DFT results

Q: What does r2SCAN-D4//ωB97X-D3(BJ) give for gaseous Zn(OMe) (name: methoxozinc) (remark: not checked against measurements)?
A: The vertical ionization potential is 8.55 eV, the vertical electron affinity is 1.42 eV, the adiabatic EA is 1.59 eV and the VDE (anion) is 1.77 eV.

Q: What does r2SCAN-D4//ωB97X-D3(BJ) give for the gas-phase ion-pair formation e⁻ + WCp2 → WCp⁺ + Cp⁻ + e⁻ (remark: not checked against measurements; a ground state's spin is unsure)?
A: The thermochemical reaction threshold ΔE(0 K) is 10.23 eV.

Q: What does r2SCAN+rVV10 give for atomic H adsorbed on fluorinated rutile SnO2(110), with 4.7 terminal F and 4.7 bridging F per nm² (coverage 0.78 per nm²) (remark: a self-trapped state could be lower; the gap nearly closes, so it's sensitive to the cell and method)?
A: The nonlocal correlation contribution to the adsorption energy (dispersion) is -0.02 eV, the change in vibrational zero-point energy (ZPE) due to adsorption is 0.23 eV and the ω$_{max}$ of the adsorbate (harmonic) is 1382 cm⁻¹.

Q: What does r2SCAN on r2SCAN+rVV10 geometries give for a surface Al atom (bonded to 6 Ru and 3 Al, and to Si of the adsorbate; 0.1 Å below the adsorbate-free surface's top heavy atom; one of 2 alike) beside intact adsorbed SiH3 on clean RuAl(110) (at a coverage of 1.00/nm²) (remark: partly dissociated, with a bond stretched by over 18%; at best metastable, as a reacted form is lower)?
A: The Q$_{Bader}$ of Al (ground state) is 1.85 e and the final-state Bader charge of Al, including the core-hole charge is 0.36 e.

Task: estimate the ωB97M-V//ωB97X-D3(BJ) result for H⁺ elimination from ZnHCl⁺ in vacuum to yield ZnCl (remark: not checked against measurements).
Answer: 0 K dissociation energy 5.57 eV

Task: estimate the r2SCAN-D4//ωB97X-D3(BJ) result for the dipolar dissociation (DD) channel e⁻ + ReOCl$_3$ → O⁻ + [ReCl$_3$]⁺ + e⁻ (gas phase) (remark: not checked against measurements).
Answer: thermochemical reaction threshold ΔE(0 K) 13.17 eV

Q: What does PBEsol ΔSCF on HSE06 geometries give for a Si atom (bonded to 1 O at 1.88 Å and 3 Si at 2.34 to 2.37 Å; 2.5 Å from the defect's centre; 0.8 Å into the Si from the interface) at interstitial H (charge +1; 1.3 Å into the amorphous SiO2 from the interface) in a stack of SiO$_2$ layer on the (110) surface of silicon (remark: atoms' shifts narrowly missed their lab check; one small model of the interface; the frozen core made Si's shifts 12% too large in test molecules)?
A: The Si 2p chemical shift relative to the same atom in the absence of the defect is 0.61 eV, the initial-state contribution to the Si 2p core-level shift relative to the same atom without the defect is 0.92 eV and the final-state component of the Si 2p CLS vs. the same atom in the defect-free cell is -0.31 eV.

Q: What does HSE06-D3(BJ)//r2SCAN+rVV10 give for gaseous GaFI2 (remark: only r2SCAN+rVV10 has a lab check's verdict)?
A: The dimerisation energy per dimer, negative if bound is -1.51 eV.

Q: What does PBE0-D3(BJ)//ωB97X-D3(BJ) give for the gas-phase dissociative electron attachment e⁻ + In(allyl)Me → In(allyl) + CH3⁻ (remark: not checked against measurements; a structure keeps a stray imaginary mode)?
A: The thermochemical reaction threshold ΔE(0 K) is 0.91 eV.

Task: estimate the LAK on r2SCAN geometries result for a Ga atom (neighbours O at 1.84, 1.85, 1.89 and 1.97 Å; nearest metal In at 3.06 Å; 1.76 Å from the defect) at an O vacancy (charge +1; the missing O was bonded to 2 Ga and 1 Zn; nearest metals Ga at 1.8 Å, Ga at 1.8 Å, Zn at 2.2 Å, Ga at 3.2 Å and In at 3.4 Å) in amorphous InGaZnO4 of low density (5.24 g/cm³) (remark: a learned potential made the glass; this form is never the stable one in HSE06).
Answer: site-projected s spin magnetisation (PAW sphere) 0.016 electrons, p-projected spin density integrated over the atomic PAW sphere 0.023 electrons and d-projected spin population within the atomic PAW sphere 0.011 electrons

Task: estimate the r2SCAN+rVV10 result for an inhibitor layer of C6H6 (bound by C6H6 → C6H6*) on clean ruthenium (0001) surface (1.57 nm² surface unit cell) (remark: this method missed its lab check on layers' densities and losses).
Answer: saturation density of molecules, until sites are exhausted or further molecules bind over 1.2 eV more weakly than the first 2.5 molecules per nm²

Task: estimate the r2SCAN meta-GGA result for a fluorine dopant on an oxygen site ($\mathrm{F_{O}}$) in alpha-quartz germanium dioxide (q = +1) (remark: such values missed their lab check).
Answer: initial-state Ge 2p core-level binding-energy shift relative to the perfect crystal (single atom 1.9 Å from the defect center, lower value of the 2 inequivalent sites at that distance) 1.54 eV, Ge 2p BE shift vs. defect-free bulk in the initial-state approximation (single atom 1.9 Å from the defect centre, higher-valued of 2 environments at this distance) 1.60 eV, initial-state ΔBE(O 1s) vs. defect-free crystal (single atom at r = 2.7 Å from defect center) 1.08 eV, initial-state O 1s core-level binding energy shift relative to the pristine crystal, averaged over 3 atoms at 2.8 Å from the defect center (lower value of 2 inequivalent site types at that distance) 1.07 eV, O 1s BE shift vs. defect-free bulk in the initial-state approximation (single atom 2.8 Å from the defect centre, higher-valued of 2 environments at this distance) 1.15 eV and initial-state ΔBE(O 1s) vs. defect-free crystal (single atom at r = 2.9 Å from defect center) 0.99 eV